decomposition of adsorbed CH3CH(CH3)NC(C)NCH(CH3)CH3 to adsorbed CH3CH(CH3)NCC and adsorbed CH3CH(CH3)N on Co/Si-terminated CoSi2(110) | RPBE//rev-vdW-DF2 | activation energy from the adsorbed reactant 0.68 eV
clean (100)-oriented TiN surface, reacted SiH3Cl (split into SiH3 (on N and Ti) and Cl (on Ti)), coverage = 0.86/nm2 | r2SCAN on r2SCAN+rVV10 geometries (remark: other products may be lower) | work function of the adsorbate-covered surface 3.43 eV
substitutional Ti at the Si site near the interface between SiO2 and the polar faces of 4H-SiC, in 4H-SiC at a depth of 1.3 Å from its C-face (000-1) interface with SiO2 (no. 2), 4 C in the site's first shell | HSE06 hybrid DFT (remark: one site in one model; its depth differs with its charge; this method missed its lab check) | Fermi contact coupling of 47Ti at the atom carrying the most spin, charge state -3 25.3 MHz
gaseous MgCl(OiPr), name: chloro(isopropoxo)magnesium | binary-encounter-Bethe (BEB) theory on G0W0 levels//ωB97X-D3(BJ) (remark: not checked against measurements) | electron energy E_max at peak ionization cross section 71 eV
OH-terminated m-HfO2(-111) (terminal OH: 2.3 nm⁻², bridging OH: 2.3 nm⁻²), C atom (bonded to 2 H, N and C; one of 2 alike) of intact adsorbed HNEt2, coverage = 0.76/nm2 | HSE06 ΔSCF on r2SCAN+rVV10 geometries (remark: its lab check passed, but had no case like this) | EB(C 1s) (adsorbate-free surface E_vac = 0, calibrated to one experimental line) 290.77 eV
rutile titania, Ga-H pair (Ga_Ti–H_i), charge -1, spin 1/2, about C1 symmetry, nucleus: O with 3 Ti at 1.89 to 2.04 Å, 2.04 Å from the atom with the most spin | r2SCAN on HSE06 geometries | e²qQ/h for ¹⁷O 1.20 MHz | Voronoi spin population of the atom 0.010 electrons
substitutionally Br-doped HfS2 (P-3m1, 1.04% of S sites, 3.1×10²⁰ cm⁻³), bulk layered structure, periodically repeated neutral impurities, r2SCAN+rVV10 lattice of the pure host, spin-orbit coupling not included | r2SCAN on r2SCAN+rVV10 geometries (remark: the same calculation in HSE06 missed its lab check) | optical effective mass for E ∥ c (pure host, rigid bands, equal electron count) 2.72 mₑ | Drude effective mass transverse to the c axis of the dopant-free host with the same number of electrons in rigid bands 0.485 mₑ
reaction Al(CH3)2Cl* → Al(CH3)Cl* + CH3* on Al-terminated RuAl(100) precovered with 2.5 acac per nm², 1.61 nm² cell, acac: acetylacetonate | rev-vdW-DF2 (remark: the saddle has no imaginary mode on a rigid slab) | Al-C separation at the saddle point for the dissociating bond 2.59 Å | net QTAIM charge on the adsorbate in the transition state -0.47 e | zero-point energy correction to the forward activation energy 0.01 eV
layered hexagonal (held flat) AlN with Mg on 8.33% of the cation sites and Zr on 8.33% of the cation sites, clamped to the wurtzite phase's (0001) plane at +3% biaxial strain, one quasi-random Al40Mg4Zr4N48 cell | r2SCAN+rVV10 (remark: not checked against measurements) | a-axis lattice constant 3.269 Å | c 4.340 Å
a-In–Ga–Zn–O with cation ratio In:Ga:Zn = 3:2:1, Zn atom (bonded to 4 O; to 5 O without the defect; 3.10 Å from the defect) at an O vacancy with one H 2.4 Å away (charge -1; as H on metal; the missing O was bonded to 1 In, 1 Ga and 2 Zn; the metals nearest to the vacant site are In at 1.7 Å, In at 1.9 Å, Ga at 2.5 Å, In at 2.5 Å and In at 3.4 Å) | LAK on r2SCAN geometries (remark: such values missed their lab check; a learned potential made the glass; it may ionize in a larger cell; metals trap two of the electrons, and in HSE06 such forms are almost never as stable as charge +1) | ⁶⁷Zn NQCC (C_Q) -19.3 MHz
reaction Fe(CO)5(g) → Fe(CO)4(g) + CO(g) | CCSD(T)//ωB97X-D3(BJ) (remark: not checked against measurements; some of this molecule's thresholds have a large triples correction; a ground state's spin is unsure) | bond dissociation energy D_0 1.87 eV
Al3YN4 in Cm, No. 8, Re-for-Al substitution (ReAl), chemically ordered alloy, 2a site, 4 N neighbors, mean bond length 1.96 Å | DD-RSH-CAM (remark: spin-orbit coupling matters here, and is left out; less sure for a partly filled d or f shell) | (0/−1) acceptor level above the valence band 3.28 eV | (0/−1) acceptor level below the conduction band 0.98 eV
4H-silicon carbide in P63mc, No. 186, O-Si pair (OC–SiC), 4H polytype, charge +1, spin 1/2, on the hexagonal site of C and the quasi-cubic site of C, about Cs symmetry, nucleus: Si with 4 C at 1.88 to 1.89 Å, 2.94 Å from the atom with the most spin | HSE06 hybrid DFT (remark: this charge is never the stable one; the isotropic part lacks core polarization) | ²⁹Si isotropic hf coupling (Axx + Ayy + Azz)/3 -27.9 MHz | anisotropic ²⁹Si hyperfine constant b (A∥ = a + 2b) -2.31 MHz
isolated Sb(ads) at step B (triangular microfacet) of Ru(0001) | transition-state theory on RPBE with PBEsol's prefactor (remark: the same calculation in r2SCAN+rVV10 missed its lab check on barriers; the prefactor is assumed, and may be tenfold off) | push-out rate per path for descending the step at 25 °C 0.00038 s⁻¹ | push-out rate per path for descending the step at 100 °C 0.54 s⁻¹ | push-out rate per path for descending the step at 250 °C 2100 s⁻¹ | push-out rate per path for descending the step at 400 °C 210000 s⁻¹
the reaction Ir(EtCp)(cod)* + H* → Ir(cod)* + EtCpH* on Ir(211), EtCpH: 1-ethylcyclopentadiene, cod: 1,5-cyclooctadiene | RPBE//rev-vdW-DF2 (remark: this method puts whole depositions too far uphill; an adsorbate's ring lies on the surface, and has nearly left its metal) | reaction energy with each species adsorbed separately -2.36 eV
interstitial-type B defect near the boundary of non-crystalline Al2O3 on non-crystalline InGaZn4O7, on the a-InGaZn4O7 side, 1.2 Å from interface 1, bonds to O: 3 at charge +3, 3 at charge +1 | HSE06 hybrid DFT (remark: one site in one model; a metastable level; the glass itself may hold the carrier; includes a wider rearrangement of the stack; not converged with the cell's size; its depth differs with its charge; this method missed its lab check) | thermodynamic transition level ε(+2/+1) relative to the valence band maximum of amorphous InGaZn4O7 1.56 eV | energy from the +2/+1 transition level up to the amorphous InGaZn4O7 CBM 0.91 eV | thermodynamic transition level ε(+2/+1) relative to the valence band maximum of amorphous Al2O3 1.38 eV | energy from the +2/+1 transition level up to the amorphous Al2O3 CBM 4.06 eV
otherwise clean (110)-oriented InAs surface, reaction H2(g) + Cl* → H* + HCl(g) (exchange with a surface group; the molecule's H atom bonds to the surface group's Cl atom, and the rest of the molecule stays on the surface) at a surface In atom, co-adsorbed H on an adjacent As, slab supercell with 1.57 nm² surface area per side | HSE06-D3(BJ)//r2SCAN+rVV10 (remark: not checked against measurements) | precursor-state adsorption energy before reaction (negative = bound) -0.14 eV | reaction energy from separated reactants to separated products 1.25 eV | reaction energy ΔE, separated reactants → adsorbed products (before desorption) 0.97 eV | energy required to desorb the gaseous product 0.28 eV
protonolysis reaction Ta(NH2)F4(g) + NH3(g) → Ta(NH2)2F3(g) + HF(g) | collision-limit rate theory on ωB97M-V//ωB97X-D3(BJ) (remark: this method missed its lab check on rates; no saddle was found, and the real rate may be far lower) | log10 of an upper limit on the reaction probability per collision at 100 °C in the high-pressure limit -10.6 | log10 of an upper limit on the reaction probability per collision at 200 °C in the high-pressure limit -8.4 | log10 of an upper limit on the reaction probability per collision at 300 °C in the high-pressure limit -6.9 | log10 of an upper limit on the reaction probability per collision at 400 °C in the high-pressure limit -5.9
a-In–Ga–Zn–O with cation ratio In:Ga:Zn = 4:1:1, O atom (bonded to 4 In at 2.12 to 2.40 Å), defect-free, melt-quenched sample 5 | LAK on r2SCAN geometries (remark: such values missed their lab check; a learned potential made the glass) | ¹⁷O quadrupole coupling constant (C_Q) -3.10 MHz
HfSiO4 in I41/amd, Ba on Si's site | r2SCAN with HSE06 band edges (remark: the host's gap may be too narrow; the carriers probably lie mostly on the host's atoms) | (+1/0) donor level above the valence band 1.58 eV | (+1/0) donor level below the conduction band 5.67 eV
a-InGaO (In:Ga = 1:5), O atom (neighbours Ga at 1.86 Å (which has 4 O), Ga at 1.92 Å (3 O), Ga at 1.98 Å (5 O); 2.4 Å from the defect) at an O vacancy (charge 0; the missing O was bonded to 1 In and 2 Ga; nearest metals In at 1.4 Å, Ga at 1.5 Å, Ga at 2.5 Å, In at 3.4 Å and Ga at 3.6 Å), 1 eV line broadening, absolute energy scale set by the measured peak of ZnO | r2SCAN with half a core hole (remark: such values missed their lab check; a learned potential made the glass) | O K-edge onset energy (σ = 0.25 Mb) 532.33 eV | O K-edge XAS intensity-weighted average energy (IWAE, 528–548 eV) 539.06 eV | O K-edge XANES peak energy (peak 1 of 2) 535.3 eV | absorption peak position E_peak at the O K edge (peak 2 of 2) 541.5 eV
Re(0001) with 3.8 Cl per nm² on its terrace, etch step *ReCl2 + *Cl → ReCl3(g) (the Re is an adatom, and takes Cl from the terrace), 1.05 nm² cell | r2SCAN+rVV10 (remark: not checked against measurements; a lower path may exist; the open-shell product is less sure; the products lie above the transition state; the saddle covers only part of the step; the saddle may be that of another motion) | highest overall barrier between any state and a later state, with the desorption step counted 6.26 eV
zirconium orthosilicate (ZrSiO4) in I41/amd, No. 141, F-vacancy pair (FO–VO), charge 0, spin 1/2, about Cs symmetry, nucleus: Zr with 7 O at 2.10 to 2.29 Å, 3.01 Å from the atom with the most spin | r2SCAN on HSE06 geometries (remark: hardly checked against measurements for such a metal; this charge is never the stable one; much of the isotropic part may be the PAW potential's error; the isotropic part is numerically unsure by about 3 MHz; the orbital term is left out, and may be large; the isotropic part lacks core polarization; in a test radical the isotropic part was over 25% off the all-electron value) | isotropic hyperfine parameter a for zirconium-91 -13.9 MHz
reaction MoO2(acac)2* → MoO2(CH3C(O)CHC(CH2)O)(acac)* + H* on Mo(321) precovered with 5.4 CH3 per nm², 1.67 nm² cell, acac: acetylacetonate | RPBE//rev-vdW-DF2 (remark: a stray imaginary mode, so a lower structure may lie near; the layer rearranges into a higher form than its reference, and a lower one may exist; the search may have missed a lower arrangement of the layer) | transition-state energy relative to the gas-phase reactant 0.65 eV